Computed values

tetragonal SnNiRhLaSb [P4/nmm], (100) face, 6.6 Å thin film
functional: SG4
vacuum work function: 3.83 eV

hexagonal zirconium iron silicide (Zr2Fe3Si) [P63/mmc], (10-10) face, 4.3 Å thin film
functional: r2SCAN+rVV10
vacuum work function: 3.80 eV

TaPd [P4/mmm], (110) surface, 7.9 Å film
functional: HISS
vacuum work function: 4.20 eV

orthorhombic intermetallic TiPt5 [Cmmm], (100) face, 5.8 Å thin film
functional: HSE06
vacuum work function: 5.08 eV

monoclinic palladium selenide (Pd5Se) [C2/m], (100) face, 15.4 Å thin film
functional: r2SCAN
vacuum work function: 5.05 eV

rhombohedral hafnium zirconium niobium nitride (HfZr2NbN4) [R3m], (11-20) face, 7.9 Å thin film
functional: HSE03
vacuum work function: 3.17 eV

calcium aluminum silicide (Ca2AlSi), (010) slab, thickness ≈ 11 Å, indices referred to the ordered cell, Sr substituted for the outermost Ca
functional: PBEsol
vacuum work function: 3.07 eV

Ti4Ta4W3 [C2/m], (110) surface, 13.4 Å film
functional: PBEsol
vacuum work function: 4.40 eV

Ta5Ru6Pt [Immm], (010) surface, 10.2 Å film
functional: r2SCAN+SOC
vacuum work function: 4.05 eV

orthorhombic intermetallic CoGa2 [Fddd], (010) face, 6.5 Å thin film
functional: HSE06
vacuum work function: 4.62 eV

Zr3PtCu2Al3 [P-62m], (10-10) surface, 22.7 Å film
functional: r2SCAN
vacuum work function: 3.26 eV

lanthanum scandium selenide (LaScSe2), (11-20) slab, approximately 12 Å thick, indexed in the unit cell of the ordered structure
functional: HSE06
vacuum work function: 2.53 eV